Calculated properties

4H-ZnS (P63mc) by r²SCAN+rVV10 -> density 4.18 g/cm³, energy above competing phases -569 meV/atom, cohesive energy 3.35 eV/atom [experiment: ZnS (phase not stated): density = 4 g/cm³ (pigment), cohesive energy = 602 kJ/mol (heats of formation)]
In2TeS4 (I4/m) by DFT (r2SCAN) -> density 4.31 g/cm³, energy above competing phases 47 meV/atom, cohesive energy 3.20 eV/atom
SmRbSe2 (R-3m) by r²SCAN+rVV10 -> density 5.22 g/cm³, energy above competing phases -168 meV/atom
AgZnGaTe3 (Cm) by DFT (r2SCAN) -> density 5.77 g/cm³, energy above competing phases 16 meV/atom, cohesive energy 2.73 eV/atom
LuPt2Si2 (I4/mmm) by DFT (r2SCAN) -> density 12.34 g/cm³, energy above competing phases 62 meV/atom, cohesive energy 6.02 eV/atom, states at Fermi level 0.52 per eV per atom
huntite-type SmAl3B4O12 by DFT (r2SCAN) -> density 4.25 g/cm³, energy above competing phases -11 meV/atom
InAsTe3 (R3m) by r²SCAN+rVV10 -> density 6.40 g/cm³, energy above competing phases 41 meV/atom, cohesive energy 2.82 eV/atom
SnZr2N (P63/mmc) by DFT (r2SCAN) -> density 7.56 g/cm³, energy above competing phases 54 meV/atom, cohesive energy 6.08 eV/atom, states at Fermi level 0.42 per eV per atom